Simulation summary

## Na2MnSe3 [C2/m]
r2SCAN+rVV10 results
splitting between majority- and minority-spin CBMs: 0.00 eV

## MnCoP₂O₇ [#5]
r2SCAN meta-GGA results
splitting between majority- and minority-spin CBMs: 0.00 eV

## Fe₂Mn₅Se₈ [#119]
r2SCAN+rVV10 results
splitting between majority- and minority-spin CBMs: 0.91 eV

## VZnCsF₆ [#74]
r2SCAN meta-GGA results
splitting between majority- and minority-spin CBMs: 0.00 eV

## MnKBr₄ [#2]
r2SCAN meta-GGA results
splitting between majority- and minority-spin CBMs: 1.46 eV

## cubic cobalt(II,III) oxide
r2SCAN+rVV10 results
splitting between majority- and minority-spin CBMs: 0.00 eV